formula & space group & theory & remark & theoretical density [g/cm^3] & measured \\
\hline
Li-Ag compound LiAg & I4$_1$/amd & r²SCAN & elastically unstable & 5.80 & LiAg (CsCl type, Pm-3m): density = 5.99 g/cm³ \\
Sr-Ca-Y compound SrCa$_{14}$Y & Amm2 & r²SCAN & - & 1.77 & - \\
trigonal Tl$_2$MoO$_4$ & - & r²SCAN & elastically unstable & 6.83 & - \\
CaSn(SO$_4$)$_3$ & R3c & r²SCAN & - & 2.86 & - \\